We ran B2GP-PLYP-D3(BJ)//ωB97X-D3(BJ) on gaseous GeH4 (name: germane) (remark: not checked against measurements) and found that its ionization energy (adiabatic, cation rearranged) is 10.23 eV. We ran r2SCAN on r2SCAN+rVV10 geometries on a C atom (in C3H9Si; bonded to 3 H and Si) of reacted SiHMe3 (split into C3H9Si (on W) and H (on W)) on pristine W(110) (coverage 0.88 per nm²) (remark: other products may be lower) and found that its ground-state Bader charge of C is -0.71 e, its Bader charge of C with the core hole (hole charge included) is -1.38 e and its screening electrons gained by the adsorbate with the core hole (Bader count, which overstates charge transfer) is 0.54. We ran r2SCAN+rVV10 on TiO2(110) (rutile, initially clean) following 1:2 O-to-Br exchange of 2.6 O/nm² (1.15 nm² cell) (remark: a rebuilt layer, which a real surface needn't reach; sensitive to the slab's thickness) and found that its Q_Bader (mean) of added Br bound to 2 Ti is -0.53 e and its average Br–Ti distance for added Br with 2 bonded Ti neighbours is 2.585 Å. When Ti4 cluster on Mo(110) (lowest form found, unreacted with the surface) is calculated with RPBE (remark: the same calculation in r2SCAN+rVV10 missed its lab check), the binding energy per atom relative to isolated adatoms (positive = bound) is 0.34 eV, the E_(N−1) + E_1 − E_N (adsorbed clusters and isolated adatom) is 0.62 eV, the energy per metal atom referenced to the bulk phase of the metal is -0.21 eV, the energy released per atom on forming the adsorbed cluster from free gas-phase atoms (positive if exothermic) is 5.02 eV and the energy required to break up into separate 2- and 2-atom clusters on the surface is 0.81 eV. We ran r2SCAN + SOC on Cu3Au-type LiAu3 (r2SCAN structure) and found that its average Fermi velocity is 9.83 ×10⁵ m/s. We ran PBEsol + Boltzmann transport with a constant mean free path on rhombohedral CsGa7 (R-3m, no. 166) (r2SCAN structure) (remark: not checked against measurements) and found that its transverse Lorentz-force magnetoresistance Δρ/ρ (mean over three axes, B × MFP = 100 T nm) is 2.5 %, its transverse Lorentz-force magnetoresistance Δρ/ρ (mean over three axes, B × MFP = 1000 T nm) is 72 %, its longitudinal orbital MR (three-axis average, field × mean free path = 100 T nm) is 1.1 % and its longitudinal orbital MR (three-axis average, field × mean free path = 1000 T nm) is 23 %. We ran transition-state theory with Eckart tunneling on CCSD(T)//ωB97X-D3(BJ) on the gas-phase formation of SiH3OCH3 and HN(CH3)2 from SiH3N(CH3)2 and CH3OH by protonolysis (remark: the same calculation in ωB97M-V missed its lab check on rates) and found that its log₁₀[k_∞(100 °C)/(cm³ molec⁻¹ s⁻¹)] is -22.6, its log₁₀[k_∞(200 °C)/(cm³ molec⁻¹ s⁻¹)] is -21.0, its log₁₀[k_∞(300 °C)/(cm³ molec⁻¹ s⁻¹)] is -19.9 and its log₁₀[k_∞(400 °C)/(cm³ molec⁻¹ s⁻¹)] is -19.1. We ran r2SCAN on r2SCAN+rVV10 geometries on an isolated slab with 8 metal-atom layers built from bulk ferroelectric Pca21 HfO2 in the (011) orientation (polar axis c, with 3 × (O added as a peroxide) on each face per 37 Å² cell) (remark: not checked against measurements) and found that its energy of the parent bulk crystal relative to the bulk monoclinic (P21/c) phase is 61.7 meV per cation and its vacuum level difference between the polar faces (positive minus negative) is -1.24 eV. When cleavage along a (111) plane doped with Be at Cu sites in cubic Cu (Fm-3m, no. 225) (4.52 Be per nm² or 1 per 4 primitive cells of the plane, neutral cell, cut between atomic planes 2.06 Å apart) is calculated with r2SCAN, the normal traction T_n at rigid opening δ = 0.25 Å is 19.3 GPa, the normal traction T_n at rigid opening δ = 0.45 Å is 23.1 GPa, the normal traction T_n at rigid opening δ = 0.49 Å is 23.2 GPa, the normal traction T_n at rigid opening δ = 0.65 Å is 22.2 GPa, the normal traction T_n at rigid opening δ = 0.9 Å is 18.5 GPa and the normal traction T_n at rigid opening δ = 1.4 Å is 10.9 GPa. We ran optB88-vdW//rev-vdW-DF2 on the reaction Si2H6* → SiH3SiH2* + H* on Ru(0001) precovered with 11.8 O per nm² (1.02 nm² cell) (remark: not checked against measurements; it may split as it lands) and found that its reaction energy with each species adsorbed separately is -0.44 eV. When the reaction [C6H5N]H* + MoCp2H2 → [C6H5N]MoH(C5H5)2* + H2 (MoCp2H2 = bis(cyclopentadienyl)dihydridomolybdenum) at a full inhibitor layer of aniline (bound by aniline + OH* → C6H6N* + H2O; 4.5 per nm²) on amorphous Al2O3 with 7.2 OH/nm² (1.11 nm² cell, gas at 10 Pa) is calculated with transition-state theory on optB88-vdW//r2SCAN+rVV10 (remark: not checked against measurements; from a constrained structure, not a true saddle; one patch of a glass that a learned potential made; the final products' energy is unknown; the slab has a lower form; with estimated vibrations), the common logarithm of the net per-site reaction rate in s⁻¹ at 150 °C, competition from other reactions ignored is -67.1, the common logarithm of the net per-site reaction rate in s⁻¹ at 250 °C, competition from other reactions ignored is -54.4 and the common logarithm of the net per-site reaction rate in s⁻¹ at 350 °C, competition from other reactions ignored is -45.8. When the gas-phase reaction Hf(CH3O)3Cp + Si(NH2)4 → Hf(CH3O)2(NH2)Cp + Si(NH2)3(OCH3) (second reactant: a molecular model of an amino group; surface modeled: silicon nitride) is calculated with transition-state theory with Eckart tunneling on ωB97M-V//ωB97X-D3(BJ) (remark: not checked against measurements; another of the model's groups binds in the highest saddle, which may lie too low; overstated, as the saddle lies below the reactants), the log10 per-collision reaction probability (HPL, 100 °C) is -5.6, the log10 per-collision reaction probability (HPL, 200 °C) is -6.1, the log10 per-collision reaction probability (HPL, 300 °C) is -6.3 and the log10 per-collision reaction probability (HPL, 400 °C) is -6.4. We ran rev-vdW-DF2 on a parallel bilayer of BN midway between Ab Bc and Ab Ca stacking (at -4% biaxial strain, sites lettered from the bottom, anions in capitals) (remark: not checked against measurements; sensitive to the choice of valence shells) and found that its energy relative to Ab Bc stacking is 3.52 meV per unit cell and its d_int (distance between the layers' facing atomic planes) is 3.308 Å. When TiO2 (brookite, 16 f.u.) with Sc-for-Ti substitution (×2) and O vacancy (×1) (lowest arrangement found, stress-free, space group P1) is calculated with HSE06 on r2SCAN+rVV10 geometries (remark: not checked against measurements; the brookite cell's phonons weren't tested), the calculated energy gap is 4.2 eV. When a Si dangling bond (backed by three Si) near the interface of HfO2 on Si(001) (0.7 Å into the Si from interface 2, the lower (001) face of Si against HfO2) is calculated with HSE06 (remark: one site in one model), the M_tot (spin) for charge state +1 is 0.00 μ_B, the nearest-neighbor distance of the Si atom, to Si, charge state +1 is 2.272 Å and the IAO charge of the Si atom, charge state +1 is 0.18 e. We ran optB88-vdW//rev-vdW-DF2 on Cp adsorbed on Al/Ni-terminated NiAl(110) precovered with 12.2 Al per nm² (1.64 nm² cell) (remark: the same calculation in rev-vdW-DF2 missed its lab check on clean surfaces; the clean surface's cell may differ in width) and found that its change in adsorbate binding energy from the clean surface (positive = weakened, negative = strengthened) is -0.53 eV. When the gas-phase reaction LaF → La + F is calculated with r2SCAN-D4//PBE0-D3(BJ) (remark: not checked against measurements; spin-orbit coupling is treated only roughly; a ground state's spin is unsure), the bond dissociation enthalpy, ΔH_298 is 657.2 kJ mol⁻¹. When MoO2Cl2 adsorbed on a full inhibitor layer of benzotriazole (bound by benzotriazole + OH* → C6H4N3* + H2O; 2.1 per nm²), less one molecule per cell, on amorphous SiO2 with 4.1 OH per nm² (1.45 nm² cell) is calculated with transition-state theory on HSE06-D3(BJ)//r2SCAN+rVV10 (remark: not checked against measurements; a better pose may have been missed; one patch of a glass that a learned potential made; the reference layer relaxed to a lower form; the slab has a lower form; with estimated vibrations), the Arrhenius E_a for molecular desorption at 400 °C is 0.83 eV, the log10 of the rate coefficient for molecular desorption in s⁻¹ at 250 °C is 9.5, the log10 of the rate coefficient for molecular desorption in s⁻¹ at 400 °C is 11.3 and the log10 of the rate coefficient for molecular desorption in s⁻¹ at 550 °C is 12.4. When the etch step (*Si)3Si• + CH2F2(g) → (*Si)3SiF + CH2F(g) (the dangling bond taking F from CH2F2) on Si(111) with a full layer of F, one on each top Si atom (1.15 nm² cell) is calculated with r2SCAN+rVV10 (remark: its electronic state is in doubt), the Si-F separation at the saddle point (bond formed in the reaction) is 1.80 Å, the F-C separation at the saddle point (bond broken in the reaction) is 1.72 Å and the lower-bound estimate of the imaginary harmonic frequency at the transition state is 661 cm-1. When Ge-doped GaAs (F-43m, 8.1×10²⁰ cm⁻³, 3.7% of As sites substituted) (periodic array of neutral dopants, at the undoped r2SCAN lattice, no spin-orbit coupling) is calculated with HSE06 on r2SCAN geometries (remark: not checked against measurements), the doping-induced shift of the lowest VBM-derived level is -0.556 eV, the spectral weight of the lowest sublevel of the split valence band edge is 10 %, the doping-induced shift of the second-lowest sublevel of the split valence band edge is 0.196 eV and the spectral weight of the second-lowest VBM-derived level is 90 %. We ran PBEsol on SrTiO3 (perovskite, 4 f.u.) with 1 Zn-for-Ti and 2 Ta-for-Ti substitutions (lowest arrangement found, stress-free, space group P1, pseudocubic axes a ≤ b ≤ c) (remark: the same calculation in r2SCAN+rVV10 missed its lab check; functionals disagree on whether it's polar; the cell is polar, so this may be a frozen ferroelectric's response; omits the quantum motion that keeps real SrTiO3 non-polar) and found that its a-axis soft-mode frequency is 42 cm-1, its polar soft-mode frequency ω_SM along b is 62 cm-1, its soft-mode wavenumber along c is 42 cm-1, its soft-mode fraction of the ionic dielectric constant along a is 0.79, its relative contribution of the soft mode to the lattice dielectric constant along b is 0.32 and its fractional soft-mode contribution to ε_ion along c is 0.25. When SiHCl3* → SiCl3* + H* on the Si-terminated NiSi2(111) surface is calculated with harmonic transition-state theory on RPBE//rev-vdW-DF2 (remark: the reactant is unbound in this method, so this means little), the decadic logarithm of the forward rate coefficient in s⁻¹ at 200 °C is 5.8, the decadic logarithm of the forward rate coefficient in s⁻¹ at 300 °C is 6.9 and the decadic logarithm of the forward rate coefficient in s⁻¹ at 400 °C is 7.7. When the aqueous cleavage of the Si-N bond of Si(OH)2-NH in the ring Si(OH)2NH(SiH2NH)3 (a cluster model of silicon nitride) by water (3 further explicit waters, in pure water, associative path) is calculated with ωB97M-V/C-PCM//B3LYP-D4 (remark: this method missed its lab check), the ΔG_PC relative to isolated reactants (T = 25 °C) is -8.9 kJ mol⁻¹. When an O atom (bonded to 3 In; 3.00 Å from the defect) (the higher in shift of 2 such) at interstitial H (charge -1; as H on metal; nearest metals In at 1.8 Å, Ga at 2.7 Å, In at 2.9 Å, Ga at 3.3 Å and Ga at 3.7 Å) in a-In–Ga–Zn–O with cation ratio In:Ga:Zn = 2:2:1 is calculated with r2SCAN (remark: not checked against measurements; a learned potential made the glass; usually not the lowest form at this charge; includes a lasting rearrangement of the glass; without the cell's charged background, about 0.2 eV higher per unit of positive charge; with the core hole its sign may differ), the initial-state contribution to the O 1s binding energy shift from the average over O atoms in the defect-free film is -0.32 eV and the O 1s binding energy shift without final-state effects, relative to the same atom in the absence of the defect is -0.10 eV.